Calculated properties

Compound	Space group	System	Theory	Remark	Result	observed
Au9Ga2Bi	P6/mmm	cadmium substitutional on gallium, 1 out of 6	r2SCAN	-	cell length a 8.895 Å; unit-cell parameter c 3.277 Å; average nearest-neighbor distance at the 9-coordinate dopant site 2.800 Å; relative change in volume per atom 0.580 %	-
ordered Mg0.125Cd0.875Se0.75Te0.25	C2	-	r2SCAN	-	cell length a 13.89 Å; lattice parameter b 6.216 Å; unit-cell parameter c 12.41 Å	-
Mn2Fe3Ni3	P4mm	cobalt substitutional on nickel (next to 4 Fe, 4 Mn and 4 Ni), 1 out of 12	PBEsol	doubtful	cell length a 3.478 Å; unit-cell parameter c 6.988 Å; average nearest-neighbor distance at the 12-coordinate dopant site 2.462 Å; relative change in volume per atom -0.316 %	-
Ti3Te	-	(111) slab, ca. 7 Å thick	PBEsol	-	cell length a 5.776 Å; average nearest-neighbor distance 2.806 Å; thickness d from the bottommost to the topmost atom 5.090 Å	-
Sc2CoAs	Amm2	-	r2SCAN	-	cell length a 3.886 Å; lattice parameter b 3.594 Å; unit-cell parameter c 9.922 Å; calculated density 5.364 g/cm³; average nearest-neighbor distance 2.594 Å; average distance between As and its 9 nearest neighbours 2.704 Å	-
Pt3Ag2	P1	-	r2SCAN	-	cell length a 4.893 Å; lattice parameter b 4.904 Å; unit-cell parameter c 7.436 Å	-
FePO4	C2	Si substituting for P, 1 in 4	PBEsol	-	cell length a 7.389 Å; lattice parameter b 7.568 Å; unit-cell parameter c 5.239 Å; average nearest-neighbor distance at the 4-coordinate dopant site 1.629 Å; relative change in volume per atom 0.186 %	-
Zr2AuAl2	C2/m	-	r2SCAN	-	cell length a 10.31 Å; lattice parameter b 4.197 Å; unit-cell parameter c 9.924 Å	-
RuPt	C2/m	Ni substituting for Pt, 1 in 18	r2SCAN	-	cell length a 4.698 Å; lattice parameter b 2.714 Å; unit-cell parameter c 9.120 Å; average nearest-neighbor distance at the 12-coordinate dopant site 2.733 Å; relative change in volume per atom -0.837 %	-
Cd3S2Te	Fdd2	selenium substitutional on sulfur (site 3 of 3), 1 out of 8	r2SCAN	-	cell length a 8.659 Å; lattice parameter b 25.99 Å; unit-cell parameter c 12.21 Å; average nearest-neighbor distance at the 4-coordinate dopant site 2.659 Å; relative change in volume per atom 1.101 %	-
HfSe3	P21/m	cobalt substitutional on selenium (site 1 of 3), 1 out of 24	r2SCAN+rVV10	-	cell length a 5.288 Å; lattice parameter b 3.723 Å; unit-cell parameter c 9.483 Å; avg. dopant–NN distance 2.352 Å; relative change in volume per atom -1.856 %	-
Ni2Ge	P63/mmc	-	PBEsol	-	cell length a 3.972 Å; unit-cell parameter c 5.014 Å	a = 3.95, c = 5.04 Å (NiAs type)
SnSb4Se7	P-3m1	Li substituting for Sn, 1 in 4	r2SCAN+rVV10	-	cell length a 4.040 Å; unit-cell parameter c 22.54 Å; average nearest-neighbor distance at the 6-coordinate dopant site 2.818 Å; relative change in volume per atom -1.751 %	-
Zn2VFe3O8	R-3m	-	PBEsol	doubtful	cell length a 5.920 Å; unit-cell parameter c 14.46 Å	-
Ca3Ga5	P21/m	-	r2SCAN	-	cell length a 4.437 Å; lattice parameter b 14.94 Å; unit-cell parameter c 5.787 Å	-
α-cristobalite GeO2	P41212	-	r2SCAN	-	cell length a 4.983 Å; unit-cell parameter c 7.114 Å	a = 4.99, c = 7.06 Å (α-cristobalite type)
BaSrGeS4	P21/m	-	r2SCAN	-	cell length a 6.790 Å; lattice parameter b 6.791 Å; unit-cell parameter c 8.578 Å; ∠(a, c) of the conventional cell 108.2 degrees	-
In2Ga2N3As	P3m1	germanium substitutional on arsenic, 1 out of 4	r2SCAN	-	cell length a 3.540 Å; unit-cell parameter c 11.82 Å; average nearest-neighbor distance at the 4-coordinate dopant site 2.424 Å; relative change in volume per atom -0.249 %	-
ZrSi2	C2/c	cobalt substitutional on silicon (next to 2 Si and 6 Zr), 1 out of 20	r2SCAN	-	cell length a 3.683 Å; lattice parameter b 14.82 Å; unit-cell parameter c 3.684 Å; average nearest-neighbor distance at the 8-coordinate dopant site 2.700 Å; relative change in volume per atom 0.008 %	-
Cu4MnTe4	I-42m	bismuth substitutional on tellurium, 1 out of 16	PBEsol	-	cell length a 5.837 Å; unit-cell parameter c 11.85 Å; average nearest-neighbor distance at the 5-coordinate dopant site 2.650 Å; relative change in volume per atom 0.310 %	-
Cd3STe2	P1	-	r2SCAN	-	cell length a 4.475 Å; lattice parameter b 7.758 Å; unit-cell parameter c 11.84 Å	-
ordered AlP0.4As0.4Sb0.2	Cm	zinc substitutional on aluminum (next to 1 As and 3 P), 1 out of 15	r2SCAN	-	cell length a 6.923 Å; lattice parameter b 3.999 Å; unit-cell parameter c 16.75 Å; average nearest-neighbor distance at the 4-coordinate dopant site 2.437 Å; relative change in volume per atom -0.548 %	-
Ga4Al2N3P3	P2	tin substitutional on phosphorus (next to 4 Ga), 1 out of 6	PBEsol	-	cell length a 4.917 Å; lattice parameter b 5.189 Å; unit-cell parameter c 7.915 Å; average nearest-neighbor distance at the 4-coordinate dopant site 2.520 Å; relative change in volume per atom 2.261 %	-
Ba2YB2O6Cl	P21/m	Lu substituting for Y, 1 in 4	r2SCAN	-	cell length a 6.424 Å; lattice parameter b 5.299 Å; unit-cell parameter c 11.29 Å; average nearest-neighbor distance at the 7-coordinate dopant site 2.276 Å; relative change in volume per atom -0.544 %	-
Al2Ga2STe5	P1	-	PBEsol	-	cell length a 4.051 Å; lattice parameter b 7.087 Å; unit-cell parameter c 11.01 Å; calculated density 4.891 g/cm³; average nearest-neighbor distance 2.515 Å; average distance between S and its 3 nearest neighbours 2.368 Å	-
Ti3AlC	Pm-3m	vanadium substitutional on titanium, 1 out of 24	r2SCAN	-	cell length a 4.159 Å; average nearest-neighbor distance at the 2-coordinate dopant site 2.046 Å; relative change in volume per atom -0.589 %	-
V3Mo5	P4/mmm	titanium substitutional on vanadium (site 1 of 2), 1 out of 12	r2SCAN	-	cell length a 3.090 Å; unit-cell parameter c 12.33 Å; average nearest-neighbor distance at the 8-coordinate dopant site 2.697 Å; relative change in volume per atom 0.548 %	-
Sr5AgO6	C2/m	-	r2SCAN	-	cell length a 6.349 Å; lattice parameter b 10.63 Å; unit-cell parameter c 6.344 Å; calculated density 5.376 g/cm³; average nearest-neighbor distance 2.452 Å; ∠(a, c) of the conventional cell 112.1 degrees	-
ordered Hf0.75Ti0.25SSe	P-3m1	chlorine substitutional on sulfur (site 2 of 2), 1 out of 12	r2SCAN+D3(BJ)	-	cell length a 3.636 Å; unit-cell parameter c 24.08 Å; average nearest-neighbor distance at the 3-coordinate dopant site 2.689 Å; relative change in volume per atom -0.064 %	-
MnFe	P-6m2	chromium substitutional on iron, 1 out of 18	r2SCAN	-	cell length a 2.450 Å; unit-cell parameter c 3.906 Å; average nearest-neighbor distance at the 12-coordinate dopant site 2.447 Å; relative change in volume per atom 0.457 %	-
RhIn2	I4/mcm	-	PBEsol	-	cell length a 6.366 Å; unit-cell parameter c 5.774 Å; calculated density 9.438 g/cm³; average nearest-neighbor distance 2.750 Å; shortest interatomic distance d_min 2.750 Å	-
CsHgFCl2	P21/m	-	PBEsol	-	cell length a 7.572 Å; lattice parameter b 4.489 Å; unit-cell parameter c 8.415 Å; calculated density 5.088 g/cm³; average nearest-neighbor distance 2.432 Å; ∠(a, c) of the conventional cell 104.9 degrees	-